{"formula": "monoclinic GaLa2SbTe6", "sg": "Cm, #8", "xc": "LDA", "remark": "doubtful: the gap is so narrow that the bands may be inverted", "reciprocal of the direction-averaged inverse hole effective mass [m_0]": 0.478}
{"formula": "Ga2AlP2As", "sg": "P3m1", "xc": "MS0", "reciprocal of the direction-averaged inverse hole effective mass [m_0]": 0.256}
{"formula": "rhombohedral HfSeH2", "sg": "R3m, #160", "xc": "HSE06", "remark": "doubtful", "reciprocal of the direction-averaged inverse hole effective mass [m_0]": 0.637}
{"formula": "orthorhombic AuLiO2", "sg": "Cmcm, #63", "xc": "PBEsol", "remark": "doubtful", "reciprocal of the direction-averaged inverse hole effective mass [m_0]": 1.898}
{"formula": "monoclinic In2S2BrI", "sg": "Cm, #8", "xc": "SCAN+rVV10", "remark": "doubtful", "reciprocal of the direction-averaged inverse hole effective mass [m_0]": 0.743}
{"formula": "rhombohedral SnRbP", "sg": "R3m, #160", "xc": "PBEsol+D3(BJ)", "reciprocal of the direction-averaged inverse hole effective mass [m_0]": 0.276}
{"formula": "cubic HfHgF6", "sg": "Fm-3m, #225", "xc": "PBEsol", "remark": "doubtful", "reciprocal of the direction-averaged inverse hole effective mass [m_0]": 0.913}
{"formula": "CsRbCa2Sb2", "sg": "P4mm", "xc": "HSE06", "remark": "doubtful", "reciprocal of the direction-averaged inverse hole effective mass [m_0]": 2.243}
{"formula": "tetragonal Mg4Rb2KCsSb4", "sg": "I4mm, #107", "xc": "PBEsol", "reciprocal of the direction-averaged inverse hole effective mass [m_0]": 0.494, "arithmetic mean of the Voigt and Reuss shear moduli [GPa]": 13.35, "aggregate Young's modulus Y (VRH) [GPa]": 33.15, "highest zone-center phonon frequency of the computed cell [cm^-1]": 261.4, "alloy formation enthalpy from the P4mm parent compounds CsRbMg2Sb2 and KRbMg2Sb2 [meV/atom]": 1.239, "Poisson's ratio (Voigt–Reuss–Hill average)": 0.242}
{"formula": "NaPbSeCl", "sg": "R3m", "xc": "PBEsol", "reciprocal of the direction-averaged inverse hole effective mass [m_0]": 0.817, "arithmetic mean of the Voigt and Reuss shear moduli [GPa]": 14.64, "aggregate Young's modulus Y (VRH) [GPa]": 37.72, "elastic stiffness constant C11 [GPa]": 52.88, "elastic stiffness constant C12 [GPa]": 19.54}
{"formula": "AuH4WNS4", "sg": "I-4", "xc": "rVV10", "remark": "doubtful", "reciprocal of the direction-averaged inverse hole effective mass [m_0]": 2.832}
{"formula": "monoclinic GaIn2K3O6", "sg": "C2/m, #12", "xc": "PBEsol", "remark": "doubtful", "reciprocal of the direction-averaged inverse hole effective mass [m_0]": 1.689}
{"formula": "monoclinic Sc4SSeTe4", "sg": "Pm, #6", "xc": "r2SCAN+D3(BJ)", "reciprocal of the direction-averaged inverse hole effective mass [m_0]": 0.310}
{"formula": "tetragonal SrIn2F4", "sg": "I4/mmm, #139", "xc": "vdW-DF2", "reciprocal of the direction-averaged inverse hole effective mass [m_0]": 1.534, "arithmetic mean of the Voigt and Reuss shear moduli [GPa]": 12.87, "aggregate Young's modulus Y (VRH) [GPa]": 31.31, "elastic stiffness constant C11 [GPa]": 49.22, "elastic stiffness constant C12 [GPa]": 24.97}
{"formula": "monoclinic Na2SiGeH6", "sg": "Pm, #6", "xc": "PBEsol+D3", "reciprocal of the direction-averaged inverse hole effective mass [m_0]": 0.756}
{"formula": "KCdF2Br", "sg": "P4/mmm", "xc": "rSCAN", "reciprocal of the direction-averaged inverse hole effective mass [m_0]": 0.683}
{"formula": "rhombohedral Al5In2P3As4", "sg": "R3m, #160", "xc": "r2SCAN", "reciprocal of the direction-averaged inverse hole effective mass [m_0]": 0.338}
{"formula": "tetragonal ZnFr2F4", "sg": "I4/mmm, #139", "xc": "HSE06", "remark": "doubtful", "reciprocal of the direction-averaged inverse hole effective mass [m_0]": 4.924}
{"formula": "rhombohedral MgCd3S3Te", "sg": "R3m, #160", "xc": "TASK", "reciprocal of the direction-averaged inverse hole effective mass [m_0]": 0.513}
{"formula": "monoclinic ScYGe2O7", "sg": "C2, #5", "xc": "mBEEF", "remark": "doubtful", "reciprocal of the direction-averaged inverse hole effective mass [m_0]": 2.257}
{"formula": "BaSrBeAs2", "sg": "Cmc21", "xc": "HSE12s+SOC", "remark": "doubtful: the gap is so narrow that the bands may be inverted", "reciprocal of the direction-averaged inverse hole effective mass [m_0]": 0.304}
{"formula": "monoclinic LaHSe2", "sg": "P21/m, #11", "xc": "r2SCAN", "remark": "doubtful", "reciprocal of the direction-averaged inverse hole effective mass [m_0]": 0.600}
{"formula": "tetragonal Li2RbF3", "sg": "I4/mmm, #139", "xc": "r2SCAN", "remark": "doubtful", "reciprocal of the direction-averaged inverse hole effective mass [m_0]": 2.304}
{"formula": "rhombohedral HgCd4S4Se", "sg": "R3m, #160", "xc": "r2SCAN", "reciprocal of the direction-averaged inverse hole effective mass [m_0]": 0.286}